First-principles data

Ge self-diffusion in bulk diamond-cubic Ge, charge 0 | DFT (r2SCAN) (remark: not checked against measurements) | vacancy formation energy E_v^f (Ge): 3.02 eV | energy required to form a Ge self-interstitial: 3.86 eV